Computed values

crystal  space group  system  method  remark  energy of substitution [eV]
4H(b)-tantalum(IV) selenide  -  chlorine substitutional on selenium (site 1 of 2), 1 out of 24  rVV10  -  -0.85
Pt2Si  P31m  Fe substituting for Si (9-fold site), 1 in 9  DFT-LDA  doubtful: it includes the strain energy of another functional's geometry  2.56
Nb3Zr3C2N4  No. 99  lead substitutional on niobium (site 1 of 3), 1 out of 12  PET-OMAD-S (machine-learned potential)  -  5.37
Bi2Mn2Ba  No. 139  antimony substitutional on bismuth, 1 out of 10  DFT-LDA  not the ground state; doubtful: it includes the strain energy of another functional's geometry  -0.49
Hf2ZrTaSi2  Fmm2  W substituting for Hf, 1 in 12  r²SCAN+SOC  doubtful: it includes the strain energy of another functional's geometry  1.24
GaY8Te4S3  No. 166  phosphorus substitutional on tellurium (site 1 of 2), 1 out of 8  r2SCAN meta-GGA  -  -0.36
scandium orthoaluminate perovskite  No. 62  manganese substitutional on scandium, 1 out of 8  HSE06 hybrid DFT  doubtful: it includes the strain energy of another functional's geometry  5.47
BaAu6Si8  R-3  Ga substituting for Si (6-fold site), 1 in 16  optB88-vdW  doubtful: it includes the strain energy of another functional's geometry  -0.01
Cr4Al3  I4/mmm  Ga substituting for Al (next to 8 Al and 6 Cr), 1 in 15  DFT (PBEsol)  -  0.21
D022 vanadium trialuminide  -  gold substitutional on aluminum (site 2 of 2), 1 out of 27  r²SCAN+rVV10  -  0.23
V4Co5Sb5  I-4  Hf substituting for V, 1 in 8  r²SCAN+rVV10  -  -0.28
americium monoantimonide  No. 166  yttrium substitutional on americium, 1 out of 14  rVV10  doubtful: it includes the strain energy of another functional's geometry  -0.68